compound & case & method & remark & ⁴⁵Sc HFC principal component A_ii (smallest by absolute value) [MHz] & intermediate-magnitude principal value of the ⁴⁵Sc hyperfine tensor [MHz] & largest-magnitude principal ⁴⁵Sc HFCC [MHz] & core-polarisation contribution to A_iso(⁴⁵Sc) [MHz] \\
\hline
silicon & Sc_Si defect, charge 0, spin 1/2, about Cs symmetry, nucleus: Sc with 4 Si at 2.61 to 2.67 Å, part of the defect, 2.67 Å from the atom with the most spin & HSE06 hybrid DFT & transition-metal guests' couplings missed their lab check; sensitive to the k-mesh; rough, as it's sensitive to the k-mesh & 11.2 & 13.3 & 85.5 & -20.9 \\